First-principles data

Compound & Space group & System & Method & ²⁷Al nuclear quadrupole coupling constant (NQCC) [MHz] & net spin within the atom's Voronoi cell [electrons] \\
\hline
θ-Al2O3 & C2/m & Hf on Al's site next to a vacancy of O, charge 0, spin 1/2, on the Al site with 6 O at a mean 1.93 Å and the O site with 3 Al at a mean 1.79 Å, about Cs symmetry, nucleus: Al with 4 O at 1.74 to 1.80 Å, 5.07 Å from the atom with the most spin, mean of 2 alike & PBEsol on HSE06 geometries & 5.24 & 0.004 \\